First-principles data

Formula; System; Functional; Remark; Cu 2p3/2 BE (vs. E_F, one-point calibration to experiment) [eV]; E_B(Cu 2p3/2) − E_B(substrate Cu 2p3/2) [eV]; Initial-state component of the Cu 2p3/2 binding energy shift with respect to the substrate line [eV]; Final-state term of ΔE_B(Cu 2p3/2) relative to the substrate peak [eV]
bare Cu(111); "surface Cu atom (bonded to 9 Cu, and to Cl of the adsorbate; 0.1 Å above the adsorbate-free surface's top heavy atom) beside intact adsorbed SiMe3Cl, coverage 1.14 per nm²"; r2SCAN ΔSCF on r2SCAN+rVV10 geometries; its lab check passed, but had no case like this; 932.55; -0.25; -0.35; 0.10